tetragonal barium strontium chloride BaSrCl4 (P4/nmm, #129) (2 + 2 superlattice) was studied in LDA, where its formation energy per atom equals -2.95 eV/atom. Within PET-MAD-S 1.6 (machine-learned potential), TiNbRu6 (P4/mmm) is found to have a formation energy per atom of -0.18 eV/atom. monoclinic LiAg3Ge2O6 (P21, #4) was studied in PBEsol+D3(BJ) (remark: doubtful: it includes the strain energy of another functional's geometry), where its formation energy per atom equals -1.08 eV/atom. In experiments on AgInSe2 (I-42d), the formation enthalpy is -241.8 kJ/mol. Within PET-OMat-S (machine-learned potential), chalcopyrite AgInSe2 is found to have a formation energy per atom of -0.43 eV/atom. tetragonal Ga2CS (I-42d, #122) was studied in WC, where its formation energy per atom equals -0.15 eV/atom. monoclinic Zr2PtSe3STe2 (Cm, #8) was studied in r²SCAN (remark: doubtful: it includes the strain energy of another functional's geometry), where its formation energy per atom equals -1.01 eV/atom. Within r²SCAN, tetragonal NaHgSbS4 (I-4, #82) is found to have a formation energy per atom of -0.45 eV/atom. Within HSE06, trigonal Mn-Ni-Pt compound MnNi2Pt9 (P-3m1, #164) (remark: doubtful) is found to have a formation energy per atom of -0.37 eV/atom. cubic Hf-Ru-Au compound Hf2RuAu (Fm-3m, #225) was studied in TM, where its formation energy per atom equals -0.46 eV/atom. hexagonal zirconium niobium gallium carbide ZrNbGaC (P-6m2, #187) was studied in r²SCAN, where its formation energy per atom equals -0.75 eV/atom. Within r2SCAN+D4, tetragonal Li3PS4 (I-42m, #121) (remark: doubtful: it includes the strain energy of another functional's geometry) is found to have a formation energy per atom of -1.12 eV/atom. triclinic Cu2HgGeTeSSe2 (P1, #1) was studied in HSE06, where its formation energy per atom equals -0.32 eV/atom.